Simulation summary

1. rubidium chromium chloride (Rb3Cr2Cl9) (P63/mmc), Re atom occupying a Cr lattice site (Re_Cr), 1 in 4: PBEsol+U theoretical widest gap near the Fermi level 1.351 eV, theoretical gap between filled and empty levels 0.079 eV
2. TiSi (titanium monosilicide) (Cmmm), (100) surface, 7.2 Å film: r²SCAN+rVV10 (remark: doubtful: it includes the strain energy of another functional's geometry) surface energy 1.9 J/m2
3. SnTiSSe3 (Cm), 2D sheet, 1 layer: PBE+D3(BJ) cleavage energy 0.4 J/m2
4. manganese zinc sulfide (MnZnS2) (P3m1): DFT (LDA) (remark: not the ground state) largest spin moment on one atom 4.716 μB